Simulation summary

transition-state theory on r²SCAN+rVV10 gives HfCl4 adsorbed on dried amorphous SiO2, with strained, exposed Si and 1.4 free OH per nm² (1.45 nm² cell) (remark: not checked against measurements; one patch of a glass that a learned potential made; the slab has a lower form) a Arrhenius activation energy of molecular desorption (250 °C) of 1.11 eV, a log10 of the prefactor of molecular desorption in s⁻¹ (250 °C) of 17.1, a log10 of the rate constant of molecular desorption in s⁻¹ (150 °C) of 3.9, a log10 of the rate constant of molecular desorption in s⁻¹ (250 °C) of 6.4, a log10 of the rate constant of molecular desorption in s⁻¹ (350 °C) of 8.1 and a log10 of the rate constant of molecular desorption in s⁻¹ (450 °C) of 9.3.

transition-state theory on rev-vdW-DF2//r²SCAN+rVV10 predicts that tricarbonyl(trimethylenemethane)ruthenium adsorbed on a full inhibitor layer of phenol (bound by phenol → C6H5O* + ½ H2; 2.5 per nm²), less one molecule per cell, on clean Ru(0001) (lateral cell area: 1.57 nm²) (remark: not checked against measurements; with estimated vibrations) has a Arrhenius activation energy of molecular desorption (250 °C) of 3.46 eV, a log10 of the rate constant of molecular desorption in s⁻¹ (150 °C) of -23.1, a log10 of the rate constant of molecular desorption in s⁻¹ (250 °C) of -15.2 and a log10 of the rate constant of molecular desorption in s⁻¹ (350 °C) of -9.8.

transition-state theory on HSE06-D3(BJ)//r²SCAN+rVV10 predicts that tetraisopropoxohafnium adsorbed on a full inhibitor layer of aniline (bound by aniline + OH* → C6H6N* + H2O; 4.2 per nm²), less one molecule per cell, on OH-terminated amorphous HfO2 (6.7 OH nm⁻²) (lateral cell area: 1.19 nm²) (remark: not checked against measurements; crowded by its periodic images; one patch of a glass that a learned potential made; with estimated vibrations) has a Arrhenius activation energy of molecular desorption (250 °C) of 1.04 eV, a log10 of the rate constant of molecular desorption in s⁻¹ (150 °C) of 7.5, a log10 of the rate constant of molecular desorption in s⁻¹ (250 °C) of 9.9 and a log10 of the rate constant of molecular desorption in s⁻¹ (350 °C) of 11.5.

transition-state theory on optB88-vdW//r²SCAN+rVV10 predicts that (tert-butylimido)tris(dimethylamido)tantalum adsorbed on a full inhibitor layer of aniline (bound by aniline → C6H6N* + ½ H2; 2.7 per nm²) on bare W(110) (1.48 nm² cell) (remark: not checked against measurements; with estimated vibrations) has a Arrhenius activation energy of molecular desorption (250 °C) of 1.07 eV, a log10 of the rate constant of molecular desorption in s⁻¹ (150 °C) of 7.0, a log10 of the rate constant of molecular desorption in s⁻¹ (250 °C) of 9.5 and a log10 of the rate constant of molecular desorption in s⁻¹ (350 °C) of 11.1.